First-principles data

vdW-DF-C09 run on Zn₂CdMgO₄ in No. 6 finished: formation energy per atom = -1.85 eV/atom
GGA-PBEsol run on InB₂N₂P in No. 156 finished: formation energy per atom = 0.00 eV/atom